Al4As3B2Sb3 in Cm, #8, substitutional selenium impurity at the arsenic site (next to 1 B), 16.7% Se doping by HSE06 -> calculated gap between filled and empty levels 0.000 eV
Bi2OS2 in Cmme, #67, substitutional silicon impurity at the sulfur site (4-fold site), 1-in-12 replacement by HSE06+D3(BJ) (remark: doubtful: the cell isn't fully relaxed) -> calculated gap between filled and empty levels 0.000 eV, net spin moment of the cell 1 μB, largest spin moment on one atom 0.399 μB
SSe7Sn3Ti in Pm, #6, substitutional antimony impurity at the selenium site (site 3 of 7), 1-in-14 replacement by LDA -> calculated gap between filled and empty levels 0.000 eV
CdMgSSe in P3m1, #156, substitutional arsenic impurity at the sulfur site (site 3 of 3), 1-in-9 replacement by PBEsol -> calculated gap between filled and empty levels 0.000 eV
BiInMn2O6 in R3, #146, substitutional magnesium impurity at the manganese site (site 1 of 2), 1-in-8 replacement by HSE06 -> calculated gap between filled and empty levels 0.000 eV, net spin moment of the cell 27 μB, largest spin moment on one atom 4.350 μB
In2TeSe in P-6m2, Ga substituting for In (next to 1 In and 3 Te), 1 in 16 by LDA -> calculated gap between filled and empty levels 0.056 eV
Hg4Te7Zn3 in Cm, #8 by PBEsol -> calculated gap between filled and empty levels 0.000 eV
CsRbMgSn in Amm2, neutral Mg vacancy, 32-atom cell by optB86b-vdW (remark: doubtful: the moment doesn't fit the electron count, so bands are partly filled on this k-mesh) -> calculated gap between filled and empty levels 0.000 eV
F12NiV2 in P-1, #2, neutral missing vanadium atom, 45-atom simulation cell by HSE06 -> calculated gap between filled and empty levels 1.625 eV, largest spin moment on one atom 1.950 μB
Mo3SeTe7V in P3m1, #156, neutral vanadium on the tellurium site (site 5 of 7), 36-atom simulation cell by r²SCAN+rVV10 (remark: doubtful) -> calculated gap between filled and empty levels 0.000 eV
Hf4S5Te3 in Pm, #6 by HSE06+D3(BJ) -> calculated gap between filled and empty levels 0.199 eV
AlGa5NP5 in Pm, #6, neutral phosphorus on the gallium site (site 1 of 5), 24-atom simulation cell by PBEsol+D3 -> calculated gap between filled and empty levels 0.000 eV
scheelite-type LuO4V in I41/a, #88, substitutional silver impurity at the vanadium site, 1-in-4 replacement by r²SCAN50 -> calculated gap between filled and empty levels 5.194 eV
AlCoMn2 in F-43m, #216, substitutional cadmium impurity at the aluminum site, 1-in-8 replacement by HSE06 -> calculated gap between filled and empty levels 0.000 eV
AlIn6Sb7 in Imm2, #44 by LDA -> calculated gap between filled and empty levels 0.000 eV
Cs2Al2As2O9 in P-1, Sn substituting for As, 1 in 8 by PBE0-1/3 -> calculated gap between filled and empty levels 4.629 eV, net spin moment of the cell 1 μB, largest spin moment on one atom 0.762 μB
ε-FeSi in P213, Ir substituting for Si, 12.5% Ir by HSE06 (remark: doubtful: the moment doesn't fit the electron count, so bands are partly filled on this k-mesh) -> calculated gap between filled and empty levels 0.000 eV, net spin moment of the cell 15.74 μB, largest spin moment on one atom 2.560 μB
GeSi2Sn in P-3m1, #164, neutral missing silicon atom (next to 3 Ge and 1 Si), 32-atom simulation cell by HSE06 -> calculated gap between filled and empty levels 0.116 eV
Hg3Se2Te in Cc, Cl substituting for Te, 1 in 6 by r2SCAN -> calculated gap between filled and empty levels 0.000 eV
InNiO3 in R3c, #161, substitutional cadmium impurity at the nickel site, 1-in-8 replacement by vdW-DF2 -> calculated gap between filled and empty levels 0.044 eV
Hg2S4Se3Zn5 in Cm, #8, neutral missing sulfur atom (site 2 of 4), 42-atom simulation cell by PBEsol -> calculated gap between filled and empty levels 0.060 eV
Ge3Se2Te in P21/m, #11, substitutional sulfur impurity at the tellurium site, 1-in-8 replacement by LDA (remark: doubtful: the k-points may have missed a band edge, or a crossing of bands) -> calculated gap between filled and empty levels 0.131 eV
AsB6P3Sb2 in Cm, #8, neutral arsenic self-interstitial, 36-atom simulation cell by PBEsol -> calculated gap between filled and empty levels 0.000 eV
alpha-PbO2-type O2Sn in Pbcn, #60, substitutional iridium impurity at the tin site, 1-in-8 replacement by HSE06 -> calculated gap between filled and empty levels 2.016 eV, net spin moment of the cell 1 μB, largest spin moment on one atom 0.590 μB